Ru₄TiSi₂Ge (space group Pmmm); r²SCAN; energy of formation -0.6 eV/atom
lithium manganate(V) (Li₃MnO₄) (space group Pmn2₁), F_{O} (site 1 of 3), x_F = 12.5%; RS-DDH; computed widest gap near the Fermi level 4.454 eV; computed gap between filled and empty levels 4.454 eV; net spin moment of the cell 5 μB; largest spin moment on one atom 2.505 μB
IrNbTaTi (space group F-43m), (110) facet, 6.7 Å thick film; HSE06; density of states within about 0.2 eV of the Fermi level 0.627 states/eV per atom
GaKSe₂ (space group C2/c); PBEsol; hole mass (harmonic mean over directions) 0.931 m_e; shear modulus (Hill average) 8.49 GPa; Young's modulus (Hill average) 21.63 GPa; Poisson's ratio (Hill average) 0.275; longitudinal speed of sound in a polycrystal 2.685 km/s
NiPtW (space group I4mm), (110) facet, 9.6 Å thick film; PBEsol; work function 5.0 eV
ordered Mg₀.₅Zn₀.₅O (space group P6₃mc), V_{O}⁰ (next to 1 Mg and 3 Zn), supercell size: 32 atoms, reference: pure elements; HSE06 (remark: doubtful: it includes the strain energy of another functional's geometry); defect formation energy 4.5 eV
Al₅Ni₄Ru (space group P4/m), (110) facet, 13.6 Å thick film; HSE06; work function 4.0 eV
Sn₃ZrS₇Te (space group P3m1), V_{S}⁰ (site 3 of 7), supercell size: 36 atoms, reference: pure elements; SevenNet-0 (machine-learned potential) (remark: doubtful: it includes the strain energy of another functional's geometry); defect formation energy 1.0 eV
Ca2Zn3In (space group Cm), (010) surface, 6.8 Å film; r²SCAN+D3(BJ)-ATM; density of states within about 0.2 eV of the Fermi level 0.506 states/eV per atom
NiCu3 (space group C2/m), neutral O interstitial, 32-atom cell; r²SCAN; largest shift of a host atom 0.178 Å
Bi₃O₄Br (space group P4/mmm), Pb_{Bi} (8-fold site), 1 in every 12 substituted; HSE06; computed gap between filled and empty levels 1.116 eV; net spin moment of the cell 1 μB; largest spin moment on one atom 0.329 μB
Ca3Pd8Au (space group Cm); HSE06; density of states within about 0.4 eV of the Fermi level 0.440 states/eV per atom